[DFT-r2SCAN] tetragonal LiSr₂BiSe (#129): volume = 30.3 Å³ per atom
[DFT-r2SCAN] MnCu3P2 (R-3m): volume = 15.0 Å³ per atom
[DFT-r2SCAN] orthorhombic RaHfN₂ (#33): volume = 20.7 Å³ per atom
[r2SCAN+U] triclinic YFe₁₅InSi₁₅O₄₈ (#1): volume = 11.2 Å³ per atom
[DFT-r2SCAN] orthorhombic Pt₃Cu₂Ga₂ (#72): volume = 14.5 Å³ per atom
[r2SCAN+rVV10] GaAl2BC3 (P63/mmc): volume = 11.6 Å³ per atom
[DFT-r2SCAN] VMoC (Pna21): volume = 11.6 Å³ per atom
[DFT-r2SCAN] rhombohedral HfTaB₄ (#160): volume = 9.7 Å³ per atom
[DFT-r2SCAN] tetragonal Ir₃Zn₂Al₂ (#139): volume = 13.4 Å³ per atom
[DFT-r2SCAN] VPt2N (R3m): volume = 12.8 Å³ per atom
[DFT-r2SCAN] monoclinic Ca₂HfTiO₆ (#14): volume = 11.9 Å³ per atom
[r2SCAN+U+rVV10] monoclinic CuCr₂O₆(OH)₂ (#14): volume = 11.8 Å³ per atom
[DFT-r2SCAN] rhombohedral Ba₂Sr₂Ga₂TiTeO₁₂ (#166): volume = 13.2 Å³ per atom
[DFT-HSE06] YCuOTe (P4/nmm): volume = 18.7 Å³ per atom
[DFT-r2SCAN] rhombohedral Zr₃TaN₄ (#166): volume = 11.7 Å³ per atom
[DFT-r2SCAN] tetragonal Zn₃BeO₄ (#121): volume = 10.3 Å³ per atom